Calculated properties

Calculations on W3RhB3 [Cmcm] with DFT-r2SCAN yield a density of states at the Fermi level with spin-orbit coupling of 0.40 per eV per atom and a cohesive energy including spin-orbit coupling of 7.00 eV atom⁻¹.

Calculations on MnCr2SbO8 [Cmmm] with r2SCAN+U yield a density of states at the Fermi level with spin-orbit coupling of 0.17 per eV per atom.

Calculations on Pt4CuGa [C2/m] with DFT-r2SCAN yield a density of states at the Fermi level with spin-orbit coupling of 0.48 per eV per atom.

Calculations on Ba4PtGa4 [P42/nmc] with DFT-r2SCAN yield a density of states at the Fermi level with spin-orbit coupling of 0.25 per eV per atom.

With DFT-r2SCAN, we obtain for K3Hg4F12 [Im-3] a density of states at the Fermi level with spin-orbit coupling of 0.30 per eV per atom.

With DFT-r2SCAN, we obtain for TiAu3Zn [C2/m] a density of states at the Fermi level with spin-orbit coupling of 0.40 per eV per atom.

With DFT-r2SCAN, we obtain for LiMg2Ir [Fm-3m] a density of states at the Fermi level with spin-orbit coupling of 0.33 per eV per atom and a cohesive energy including spin-orbit coupling of 3.18 eV atom⁻¹.

With DFT-r2SCAN, we obtain for Rh2GeBi [Pmc21] a density of states at the Fermi level with spin-orbit coupling of 0.19 per eV per atom.

With r2SCAN+rVV10, we obtain for La2GeTe [Pmmn] a density of states at the Fermi level with spin-orbit coupling of 0.09 per eV per atom.

With DFT-r2SCAN, we obtain for Ta6C5 [P3112] a density of states at the Fermi level with spin-orbit coupling of 0.26 per eV per atom and a cohesive energy including spin-orbit coupling of 8.27 eV atom⁻¹.

With r2SCAN+rVV10, we obtain for Hf3VS8 [C2/m] a density of states at the Fermi level with spin-orbit coupling of 0.07 per eV per atom and a cohesive energy including spin-orbit coupling of 5.58 eV atom⁻¹.

With DFT-r2SCAN, we obtain for Mg2AuAs [Amm2] a density of states at the Fermi level with spin-orbit coupling of 0.26 per eV per atom.